a 5-layer stack of WSe2 in AbA BcB CbC BcB CaC stacking, sites lettered from the bottom, anions in capitals / r²SCAN+rVV10 (remark: not checked against measurements) / electrostatic potential offset of layer 2 relative to layer 1 (averaged over each layer's atoms, layers labelled from the bottom): -39.4 mV / sheet density of electrons donated by layer 1 to layer 2 above: 1.33 ×10¹² cm⁻² / electrostatic potential offset of layer 3 relative to layer 2 (averaged over each layer's atoms, layers labelled from the bottom): -0.5 mV / sheet density of electrons donated by layer 2 to layer 3 above: -0.02 ×10¹² cm⁻² / electrostatic potential offset of layer 4 relative to layer 3 (averaged over each layer's atoms, layers labelled from the bottom): -0.7 mV / sheet density of electrons donated by layer 3 to layer 4 above: -0.01 ×10¹² cm⁻²
the aqueous cleavage of the Si-Si bond of SiH(SiH3)(OH)-SiH3 (a cluster model of silicon) by HF, 3 further explicit waters, etchant at 1 mol/L, associative path / r²SCAN-D4/SMD//B3LYP-D4 (remark: this method missed its lab check; in ωB97M-V/SMD it lies below a neighboring minimum, so is no barrier from that side) / free energy of TS1 with respect to the isolated reactants at 25 °C (Si–F formation with 2 H transfers): 52.0 kJ/mol
HCl/β-Mo₂N(001) (clean surface), coverage 0.69 per nm², reacted: split into Cl (on Mo) and H (on Mo), 1 Cl-H bond opened / RPBE (remark: the same calculation in r2SCAN+rVV10 missed its lab check; the surface is metastable, as it has a lower form; other products may be lower) / reactive adsorption energy relative to the gas-phase molecule (negative = exothermic): -1.87 eV
an isolated pair of neutral Pt and Bi atoms, lowest electronic state found / scalar-relativistic r²SCAN / energy of the highest occupied orbital at an internuclear distance of 1.6 Å: -4.43 eV / energy of the highest occupied orbital at an internuclear distance of 1.8 Å: -4.31 eV / energy of the highest occupied orbital at an internuclear distance of 2 Å: -4.40 eV / energy of the highest occupied orbital at an internuclear distance of 2.2 Å: -4.57 eV / energy of the highest occupied orbital at an internuclear distance of 2.4 Å: -4.76 eV
Ce-doped polar orthorhombic ZrO₂ (Pca2₁) with Ce on 6.25% of cation sites, (001) film with ε_xx = ε_yy = -2% in the film plane, one quasirandom Zr₃₀Ce₂O₆₄ supercell, monodomain, index 1 for the long axis, index 3 for the polarization direction relative to fluorite / DFT (r2SCAN) (remark: not checked against measurements) / e33 piezoelectric coefficient: -0.86 C/m2 / e31 piezoelectric coefficient: -0.95 C/m2 / e32 piezoelectric coefficient: -1.92 C/m2 / e15 piezoelectric coefficient: -0.05 C/m2 / e24 piezoelectric coefficient: 0.86 C/m2
unsupported 7-cation-layer HfO₂ (011) slab cleaved from the monoclinic P21/c phase, before adsorption / HSE06 on r²SCAN+rVV10 geometries (remark: not checked against measurements) / surface energy per unit area (mean of both faces): 1.76 J/m^2 / energy difference E − E_m (m: bulk monoclinic P21/c phase): 584.7 meV per cation / absolute vacuum-level difference between the two surfaces: 0.51 eV
a 4-atom Ta cluster on monolayer WS2, lowest form found, unreacted with the surface / rev-vdW-DF2 (remark: the same calculation in r2SCAN+rVV10 missed its lab check; rests on an intact structure that is metastable against reacting with the surface) / binding energy per atom relative to isolated adatoms (positive = bound): 2.97 eV / single-atom removal energy, referenced to an isolated adatom on the surface: 4.26 eV / energy per atom relative to the bulk metal: 3.04 eV / mean adsorption energy per atom relative to free atoms (positive = exothermic): 5.22 eV
wurtzite AlN co-doped with Mg (16.7% of cation sites) and Ti (16.7% of cation sites), (0001) monodomain film, in-plane biaxial strain -2%, a single quasi-random Al₃₂Mg₈Ti₈N₄₈ configuration / DFT (r2SCAN) (remark: not checked against measurements) / e33 piezoelectric coefficient: 1.28 C/m2 / e31 piezoelectric coefficient: -0.66 C/m2 / e15 piezoelectric coefficient: -0.35 C/m2 / effective thin-film piezoelectric coefficient e31,f: -1.14 C/m2
chain-C6 adsorbed on Ir(111), chain-C6: a chain of bare carbon atoms / optB88-vdW//rev-vdW-DF2 (remark: the same calculation in rev-vdW-DF2 missed its lab check) / formation energy relative to CH₄(g) and H₂(g): 10.31 eV
pair of neutral Y and Re atoms in vacuum, most stable electronic state found within the spin-unrestricted approach / scalar-relativistic r²SCAN / net number of unpaired electrons at 0.8 Å: 0.00 / net number of unpaired electrons at 0.9 Å: 0.00 / net number of unpaired electrons at 1 Å: 0.00 / net number of unpaired electrons at 1.1 Å: 0.00 / net number of unpaired electrons at 1.2 Å: 0.00 / net number of unpaired electrons at 1.3 Å: 0.00
wurtzite gallium nitride (space group P6₃mc), vacancy on the N sublattice adjacent to a vacancy on the Ga sublattice, charge +3, spin 3/2, about Cs symmetry, nucleus: Ga with 4 N at 1.93 to 1.95 Å, 1.93 Å from the atom with the most spin, mean of 2 alike / hybrid DFT (HSE06) (remark: a state with opposed spins is lower; the ground state is unsure; the isotropic part lacks core polarization) / isotropic hf interaction constant a of ⁶⁹Ga: -37.5 MHz / axial hyperfine coupling constant b of ⁶⁹Ga (with A∥ = a + 2b): -0.45 MHz
the gas-phase ion-pair formation e⁻ + NEtMe → NEt⁺ (rearranged) + CH3⁻ + e⁻, parent molecule: ethylmethylaminyl radical / r²SCAN-D4//ωB97X-D3(BJ) (remark: not checked against measurements) / 0 K thermochemical limit for the reaction: 9.92 eV